First-principles data

Q: What does VASP (PBE) give for palladium homoepitaxy on the (100) surface at a growth temperature of 445 K and a growth rate of 0.5 ML/s?
A: The adatom diffusion barrier on a flat terrace is 0.737 eV, the step-descent barrier is 0.901 eV, the log10 of the island density in cm⁻² is 12.67, the bare area fraction of the seed at θ = 1 ML is 30.4 % and the fraction of atoms exchanged into the seed layer is 0.0 %.